Simulation summary

Formula  Space group  System  Method  Remark  Result  observed
rhombohedral ZnCuSTe  R3m  -  r2SCAN+D3(BJ)  -  average DOS within approximately ±0.2 eV of the Fermi level 0.584 states/eV per atom; mean carrier speed at the Fermi energy 4.268 10⁵ m/s  -
rock-salt CsF  -  at 2 GPa  GW (G0W0 from PBE)  -  calculated bandgap 8.42 eV  CsF (NaCl structure, Fm-3m) at ambient pressure: band gap 9.8 eV
TiTaRu2  P4/mmm  -  MACE-MPA-0 (machine-learned potential)  -  shear modulus (VRH average) 58.77 GPa; E_VRH 162.2 GPa; c11 324.5 GPa; c12 159.5 GPa; c13 203.1 GPa; c33 249.3 GPa  -
tetragonal CuYAs2  P4/nmm  -  PET-OMAD-S (machine-learned potential)  -  bulk modulus B0 94 GPa  -
rhombohedral GaInN2  R3m  -  GFN1-xTB (tight binding)  -  volume 14.9 Å³ per atom  -
LiIn2Ge  Fm-3m  -  PBE  -  average DOS within approximately ±0.2 eV of the Fermi level 0.530 states/eV per atom; mean carrier speed at the Fermi energy 6.401 10⁵ m/s  -
tetragonal Nb2TaTiC4  P4/mmm  -  MACE-MPA-0 (machine-learned potential)  -  lowest ω_opt(Γ) (< 0 if imaginary) 143.6 1/cm  -
rutile SnO2  P42/mnm  -  HSE06+D3(BJ)  -  calculated bandgap 2.65 eV  band gap 3.5 eV (rutile)
trigonal GaSrSiH  P3m1  -1% biaxial strain in the (0001) plane  PBEsol on HSE06 bands with spin–orbit coupling  -  electron mobility averaged over all directions at 300 K 254.7 cm2/V·s; electron mobility at 300 K averaged over directions in the strained plane 323.4 cm2/V·s; mobility of electrons along the normal to the strained plane at T = 300 K 117.4 cm2/V·s; μp at 300 K (isotropic average) 227.8 cm2/V·s; mean in-plane hole mobility at 300 K (plane of strain) 248.9 cm2/V·s; μh (300 K, perpendicular to the strained plane) 185.5 cm2/V·s  -
rock-salt MgS  Fm-3m  +2% biaxial strain in the (001) plane  PBEsol  -  calculated bandgap 2.54 eV  -
trigonal HfSiC2  P3m1  +2% uniaxial strain along [1-100]  PBE  -  volume 13.3 Å³ per atom  -
alpha-Sn  Fd-3m  +3% biaxial strain in the (001) plane  PBE  -  average DOS within approximately ±0.2 eV of the Fermi level 0.123 states/eV per atom; strain energy per atom 10.34 meV per atom; mean in-plane normal stress in the tension-positive convention 1.444 GPa  -
trigonal GaB2N2P  P3m1  -  PBEsol  -  volume 9.7 Å³ per atom  -
rock-salt MgSe  Fm-3m  -  LDA  -  εs 16.9  -
Cs2NaSbCl6 double perovskite  Fm-3m  -  PET-OMat-S (machine-learned potential)  -  E_f -1.74 eV/atom  -
rhombohedral VZrC2  R3m  -  PBE  doubtful: it includes the strain energy of another functional's geometry  E_f -0.06 eV/atom  -